Computed values

At the rMGGAC level, a sheet of NbSn2S6 [R-3] (1 layer) shows a near-Fermi-level density of states (DOS, window half-width ≈ 0.2 eV) of 0.270 states/eV per atom.

At the SevenNet-0 (machine-learned potential) level, Ba2SrMg3O6 [C2] shows a shear modulus (VRH average) of 37.26 GPa, a Hill Young's modulus EH of 96.19 GPa, a highest zone-center phonon frequency of the computed cell of 605.5 cm⁻¹, an E_mix (ref. BaMgO2 and SrMgO2, both P3121) of 4.239 meV/atom, an isotropic Poisson ratio (VRH) of 0.291 and a longitudinal sound speed in the polycrystalline material of 5.408 km s⁻¹.

At the PBEsol level, the Si_{Ge} defect in tetragonal As1 Ge2 Ni9 [P4/mmm] (1/8 substitution) shows a ΔE_sub of -0.71 eV.

At the rev-vdW-DF2 level, the In_{Mg} defect in tetragonal Ge4 Ir3 La2 Mg1 [P-4m2] (1/4 substitution) (remark: doubtful: it includes the strain energy of another functional's geometry) shows a ΔE_sub of 0.40 eV.

At the PET-MAD-S 1.6 (machine-learned potential) level, Se substituting for At in Fr2LiYAt6 [Fm-3m] (1 in 24) shows a ΔE_sub of 0.91 eV.

According to MS2, Nb2CoIrPb2 [P-4m2] has an E_mix (ref. NbIrPb and NbCoPb, both F-43m) of 14.00 meV/atom.

According to r²SCAN, a neutral Mg vacancy (site 2 of 3) in Mg3CdZn2S6 [R3m] (48-atom cell) has a net μ_spin per cell of 1.941 Bohr magnetons and a maximum atom-resolved spin moment of 0.412 Bohr magnetons.

At the LDA level, the Pb_{In} defect (site 3 of 4) in monoclinic Al3 As4 In4 P3 [Cm] (1/12 substitution) (remark: doubtful) shows a net μ_spin per cell of 0.001 Bohr magnetons and a maximum atom-resolved spin moment of 0.000 Bohr magnetons.

At the r²SCAN level, the Pt_{Ir} defect in hexagonal Ba1 Ga9 Ir2 [P6/mmm] (1/4 substitution) shows a ΔE_sub of 0.33 eV.

According to HISS, tetragonal Co2 Cr1 W1 [P4/mmm] has a near-Fermi-level density of states (DOS, window half-width ≈ 0.4 eV) of 0.395 states/eV per atom.

According to PBEsol, the neutral Vac_{Ga} defect in hexagonal Ga1 Ni1 V1 [P63/mmc] (36-atom cell, chemical potentials of the pure elements) has a ΔEf of 1.24 eV.

At the MACE-MPA-0 (machine-learned potential) level, tetragonal Fe1 Ir4 Zn1 [P4/mmm] (remark: not the ground state) shows a shear modulus (VRH average) of 114.4 GPa, a Hill Young's modulus EH of 296.5 GPa, an elastic stiffness coefficient c11 of 496.2 GPa, an elastic stiffness coefficient c12 of 102.4 GPa, an elastic stiffness coefficient c13 of 177.1 GPa and an elastic stiffness coefficient c33 of 298.9 GPa.